Computed values

Crystal, Symmetry, Method, Remark, Result
V3MgO8, Cm, r2SCAN+U, has imaginary modes, "most negative vibrational frequency of the lattice -343 cm^-1; ω_max 1059 cm^-1; ωLO,max at Γ 1054 cm^-1"
HfAg2TeO6, R3, r²SCAN, has imaginary modes, "most negative vibrational frequency of the lattice -14 cm^-1; ω_max 676 cm^-1; ωLO,max at Γ 668 cm^-1"
WVSr2O6, Fm-3m, r2SCAN+U, has imaginary modes, most negative vibrational frequency of the lattice -100 cm^-1; ω_max 772 cm^-1
RuTiSr3O7, I4mm, r²SCAN, has imaginary modes, most negative vibrational frequency of the lattice -146 cm^-1
Ni2SrBaO6, P-6m2, r2SCAN+U, has imaginary modes, "most negative vibrational frequency of the lattice -47 cm^-1; ω_max 677 cm^-1; ωLO,max at Γ 675 cm^-1"
SnNiSc, P-62m, r²SCAN, has imaginary modes, most negative vibrational frequency of the lattice -57 cm^-1; ω_max 270 cm^-1
V2Mo2O11, R-3m, r2SCAN+rVV10, has imaginary modes, "most negative vibrational frequency of the lattice -460 cm^-1; ω_max 1035 cm^-1; ωLO,max at Γ 1035 cm^-1"
CoHo2BaO5, Pnma, r2SCAN+U, has imaginary modes, most negative vibrational frequency of the lattice -105 cm^-1; ω_max 619 cm^-1
Cu2SrAs2, I4/mmm, r²SCAN, has imaginary modes, most negative vibrational frequency of the lattice -44 cm^-1; ω_max 199 cm^-1
Fe2YBaO5, Pmma, r2SCAN+U, has imaginary modes, "most negative vibrational frequency of the lattice -48 cm^-1; ω_max 682 cm^-1; ωLO,max at Γ 665 cm^-1"
BiOSe, I4/mmm, r²SCAN, has imaginary modes, "most negative vibrational frequency of the lattice -14 cm^-1; ω_max 480 cm^-1; ωLO,max at Γ 476 cm^-1"
RuAgCaF6, P4_2nm, r²SCAN, has imaginary modes, "most negative vibrational frequency of the lattice -199 cm^-1; ω_max 553 cm^-1; ωLO,max at Γ 553 cm^-1"
CuHo2SrO5, Pnma, r²SCAN, has imaginary modes, "most negative vibrational frequency of the lattice -68 cm^-1; ω_max 650 cm^-1; ωLO,max at Γ 650 cm^-1"
GaIn2F8, C2/m, r²SCAN, has imaginary modes, most negative vibrational frequency of the lattice -162 cm^-1
Bi4Mn6O19, I23, r2SCAN+U, has imaginary modes, most negative vibrational frequency of the lattice -61 cm^-1
MoGa2CaO6, C2/c, r2SCAN+U, has imaginary modes, "most negative vibrational frequency of the lattice -53 cm^-1; ω_max 802 cm^-1; ωLO,max at Γ 793 cm^-1"